* LaMg [Cmcm], on the lattice of LaIn: LAK density of states N(E) averaged over approximately E<sub>F</sub> ± 0.2 eV 1.821 states/eV per atom, mean Fermi velocity ⟨v<sub>F</sub>⟩ 2.294 10⁵ m/s